strained cells' levels (r2SCAN, without spin-orbit coupling) run on SrCaPb (Pnma) finished: hole deformation potential = 3.5 eV